Simulation summary

WS2, doped with 10^20.28 cm⁻³ Nb, grown at 900 °C with anion share 0 | VASP (PBEsol with hybrid band edges) (remark: in holes, at the solubility limit) | log10 doping limit (cm⁻³) 18.81
10^19.6 cm⁻³ Na-doped SnO from growth at 700 °C and anion share 1 | HSE (33% exact exchange) defect energies in mass action (remark: in holes, at the solubility limit) | log10 doping limit (cm⁻³) 19.60
20% CuGaS₂-alloyed CuGaSe₂:Zn (N_Zn = 10^20.7 cm⁻³, T_growth = 950 °C, anion share = 1, Cu share = 1) | VASP (PBEsol with hybrid band edges) (remark: in holes, at the solubility limit) | log10 doping limit (cm⁻³) 18.16
AlSb with 50% GaSb, doped with 10^17.6 cm⁻³ Zn, grown at 500 °C with anion share 0.27 | Our DFT code (r2SCAN) (remark: in holes, at the solubility limit) | log10 doping limit (cm⁻³) 20.13
4H-SiC, doped with 10^20.3 cm⁻³ Al, grown at 2100 °C with anion share 1 | VASP (PBEsol with hybrid band edges) (remark: in holes, at the solubility limit) | log10 doping limit (cm⁻³) 17.86
10^20.7 cm⁻³ Ag-doped CdTe from growth at 300 °C and anion share 0 | Our DFT code (r2SCAN) (remark: in holes, at the solubility limit) | log10 doping limit (cm⁻³) 12.69
MoTe₂–MoSe₂ alloy (10% MoSe₂) doped with Nb to 10^20.2 cm⁻³, grown at 800 °C, anion share 0.6 and a hydrogen partial pressure of 10^−0.5 bar, with a post-growth anneal at 650 °C | HSE06 defect energies with mass action (remark: in holes, at the solubility limit) | log10 doping limit (cm⁻³) 21.06
diamond (C), doped with 10^19.3 cm⁻³ B, grown at 1700 °C | VASP (PBEsol) (remark: in holes, at the solubility limit) | log10 doping limit (cm⁻³) 20.32
10^20.53 cm⁻³ Zn-doped GaSb from growth at 700 °C and anion share 0.5 | Our DFT code (r2SCAN) (remark: in holes, at the solubility limit) | log10 doping limit (cm⁻³) 20.72
CuInSe₂ doped to 10^18 cm⁻³ with zinc and prepared at a growth temperature of 600 °C, a copper share of 0.8 and an anion share of 0.4 | Our DFT code (r2SCAN) (remark: in holes, at the solubility limit) | log10 doping limit (cm⁻³) 20.69
Cu₂O grown in a hydrogen ambient (10^0 bar, 875 °C, anion share 0.95) with Ca at a doping level of 10^16 cm⁻³ and given a post-growth anneal at 875 °C | VASP (PBEsol) (remark: hydrogen from H2 or its compound with the anion, whichever gives it the lower chemical potential; in holes, at the solubility limit) | log10 doping limit (cm⁻³) 20.61
GaAs, doped with 10^19.85 cm⁻³ Be and 10^18.8 cm⁻³ Te, grown at 1000 °C with anion share 0.65 and 10^−1 bar of hydrogen, annealed at 475 °C | HSE (33% exact exchange) defect energies in mass action (remark: in holes, at the solubility limit) | log10 doping limit (cm⁻³) 20.15
10^19.7 cm⁻³ Na-doped SnSe from growth at 475 °C and anion share 1 | VASP (PBEsol with hybrid band edges) (remark: in holes, at the solubility limit) | log10 doping limit (cm⁻³) 19.99
GaSb–AlSb alloy (40% AlSb) doped with Be to 10^17.3 cm⁻³, grown at 450 °C, anion share 0.65 and a hydrogen partial pressure of 10^−3 bar, with a post-growth anneal at 350 °C | VASP (PBEsol with hybrid band edges) (remark: in holes, at the solubility limit) | log10 doping limit (cm⁻³) 18.93
crystal of ZnTe grown under hydrogen at 10^0 bar, anion share 0 and a temperature of 1000 °C, with phosphorus doping of 10^19.3 per cm³ | Our DFT code (r2SCAN) (remark: in holes, at the solubility limit) | log10 doping limit (cm⁻³) 20.34
ZnTe–CdTe alloy (10% CdTe) doped with P to 10^20 cm⁻³, grown at 650 °C, anion share 0.4 and a hydrogen partial pressure of 10^−1 bar, with a post-growth anneal at 400 °C | VASP (PBEsol) (remark: in holes, at the solubility limit) | log10 doping limit (cm⁻³) 19.60